At the HSE06 + spin-orbit coupling level, the Hg0.375Cd0.625S/Hg0.4375Zn0.5625S0.125Se0.875 heterojunction (substrate: InP(001)) shows an electron barrier from the first layer into the second of 0.122 eV, a hole barrier from the first layer into the second of -0.470 eV, a computed first layer's gap of 1.370 eV and a computed second layer's gap of 1.022 eV.

According to r²SCAN with HSE06 band edges, CdSe(000-1) contacted by Au (remark: this method failed a lab check: a barrier's change between two contacts on one III–V crystal; this method failed a lab check: a barrier's change between two nitrides or other such compounds on Si or Ge) has an electron barrier of 0.04 eV and a hole barrier of 1.38 eV. In experiments on Au on CdSe, the Schottky barrier for electrons is 0.49 eV (vacuum-cleaved, photoresponse).